Calculated properties

When a Zn dopant on an Al site adjacent to a Zn dopant on an Al site in alpha-Al2O3 (R-3c, rhombohedral) (charge +1, spin 3/2, about C1 symmetry, nucleus: Zn with 6 O at 1.92 to 2.14 Å, part of the defect, 2.05 Å from the atom with the most spin) is calculated with DFT-HSE06 (remark: the ground state is unsure; the isotropic part lacks core polarization), the isotropic part of the zinc-67 hyperfine coupling is -37.3 MHz and the ⁶⁷Zn dipolar hyperfine coupling T (A∥ = a_iso + 2T) is 2.36 MHz. We ran DFT-HSE06 on a Zn dopant on a Ga site adjacent to a Zn dopant on a Ga site in GaP (charge -1, spin 1/2, about C2v symmetry, nucleus: Zn with 4 P at 2.35 to 2.39 Å, part of the defect, 2.39 Å from the atom with the most spin, mean of 2 alike) (remark: probably depends on the cell's size; the isotropic part lacks core polarization) and found that its isotropic part of the zinc-67 hyperfine coupling is -15.9 MHz and its ⁶⁷Zn dipolar hyperfine coupling T (A∥ = a_iso + 2T) is 3.68 MHz. When a W dopant on an In site adjacent to the In vacancy in InGaZnO4 (P2/m, monoclinic) (Ga and Zn ordered in rows, charge -1, spin 1/2, on the In site with 6 O at a mean 2.19 Å and the In site with 6 O at a mean 2.19 Å, about C1 symmetry, nucleus: Zn with 4 O at 1.96 to 2.03 Å, 3.58 Å from the atom with the most spin) is calculated with DFT-HSE06 (remark: sensitive to the k-mesh; the isotropic part lacks core polarization), the isotropic part of the zinc-67 hyperfine coupling is 5.04 MHz and the ⁶⁷Zn dipolar hyperfine coupling T (A∥ = a_iso + 2T) is 0.30 MHz. When Ir on Zn's site in wurtzite ZnO (P63mc) (charge 0, spin 3/2, about C3v symmetry, nucleus: Zn with 4 O at 1.96 to 1.98 Å, 3.26 Å from the atom with the most spin, mean of 6 alike) is calculated with PBEsol on HSE06 geometries (remark: the isotropic part lacks core polarization), the isotropic part of the zinc-67 hyperfine coupling is -0.38 MHz and the ⁶⁷Zn dipolar hyperfine coupling T (A∥ = a_iso + 2T) is -0.28 MHz. We ran PBEsol on HSE06 geometries on a Fe dopant on a Ga site adjacent to a Zn dopant on a Ga site in GaN (charge 0, spin 2, about C1 symmetry, nucleus: Zn with 4 N at 1.99 to 2.13 Å, part of the defect, 3.19 Å from the atom with the most spin) (remark: the isotropic part lacks core polarization) and found that its isotropic part of the zinc-67 hyperfine coupling is 2.61 MHz and its ⁶⁷Zn dipolar hyperfine coupling T (A∥ = a_iso + 2T) is 0.17 MHz. We ran PBEsol on HSE06 geometries on Zn on Ga's site next to interstitial Li in β-Ga2O3 (C2/m) (charge +1, spin 1/2, on the Ga site with 4 O at a mean 1.84 Å, about C1 symmetry, nucleus: Zn with 4 O at 1.85 to 2.02 Å and 1 Li at 2.27 Å, part of the defect, 1.92 Å from the atom with the most spin) (remark: the isotropic part lacks core polarization) and found that its isotropic part of the zinc-67 hyperfine coupling is -12.6 MHz and its ⁶⁷Zn dipolar hyperfine coupling T (A∥ = a_iso + 2T) is -1.75 MHz. We ran DFT-HSE06 on a Zn dopant on a La site in hexagonal La2O3 (charge 0, spin 1/2, about Cs symmetry, nucleus: Zn with 4 O at 2.00 to 2.11 Å, part of the defect, 3.33 Å from the atom with the most spin) (remark: a lower, rearranged state exists; the isotropic part lacks core polarization) and found that its isotropic part of the zinc-67 hyperfine coupling is -2.32 MHz and its ⁶⁷Zn dipolar hyperfine coupling T (A∥ = a_iso + 2T) is 0.08 MHz. We ran PBEsol on HSE06 geometries on a Ga dopant on an In site adjacent to a Zn dopant on an In site in c-In2O3 (charge 0, spin 1/2, on the In site with 6 O at a mean 2.18 Å and the In site with 6 O at a mean 2.19 Å, about C1 symmetry, nucleus: Zn with 5 O at 2.00 to 2.30 Å, part of the defect, 2.66 Å from the atom with the most spin) (remark: a lower, rearranged state exists; the isotropic part lacks core polarization) and found that its isotropic part of the zinc-67 hyperfine coupling is -13.3 MHz and its ⁶⁷Zn dipolar hyperfine coupling T (A∥ = a_iso + 2T) is 3.07 MHz. We ran r2SCAN on HSE06 geometries on Zn on Sn's site in rutile SnO2 (P42/mnm) (charge 0, spin 1, about C2v symmetry, nucleus: Zn with 4 O at 1.98 to 2.08 Å, part of the defect, 2.32 Å from the atom with the most spin) (remark: a lower, rearranged state exists; the isotropic part lacks core polarization) and found that its isotropic part of the zinc-67 hyperfine coupling is -4.38 MHz and its ⁶⁷Zn dipolar hyperfine coupling T (A∥ = a_iso + 2T) is 0.14 MHz. When a Hf dopant on an Al site adjacent to a Zn dopant on an Al site in AlN (charge +1, spin 1/2, about Cs symmetry, nucleus: Zn with 4 N at 1.96 to 2.19 Å, part of the defect, 2.19 Å from the atom with the most spin) is calculated with DFT-HSE06 (remark: the isotropic part lacks core polarization), the isotropic part of the zinc-67 hyperfine coupling is -54.6 MHz and the ⁶⁷Zn dipolar hyperfine coupling T (A∥ = a_iso + 2T) is 9.26 MHz. When a Zn interstitial in zinc-blende SiGe (an ordered alloy, charge +1, spin 1/2, about Td symmetry, nucleus: Zn with 4 Si at 2.50 Å and 6 Ge at 2.83 Å, part of the defect and with the most spin) is calculated with DD-PBE0 on HSE06 geometries (remark: the isotropic part lacks core polarization), the isotropic part of the zinc-67 hyperfine coupling is 739 MHz and the ⁶⁷Zn dipolar hyperfine coupling T (A∥ = a_iso + 2T) is 0.00 MHz. We ran r2SCAN on HSE06 geometries on a Zn dopant on an Y site in cubic Y2O3 (charge +1, spin 1, on the Y site with 6 O at a mean 2.28 Å, about C2 symmetry, nucleus: Zn with 4 O at 2.00 to 2.17 Å, part of the defect, 2.8 Å from the atom with the most spin) (remark: a lower, rearranged state exists; the isotropic part lacks core polarization) and found that its isotropic part of the zinc-67 hyperfine coupling is -12.0 MHz and its ⁶⁷Zn dipolar hyperfine coupling T (A∥ = a_iso + 2T) is -0.48 MHz.